Within WC, TaPt in Pm-3m (on the lattice of TaCo) is found to have a density of states N(E) averaged over approximately E_F ± 0.2 eV of 1.166 states/eV per atom and a mean Fermi speed of 5.447 10⁵ m/s. Ir3Al3Si in R-3m was studied in HISS, where its bulk elastic modulus equals 230 GPa.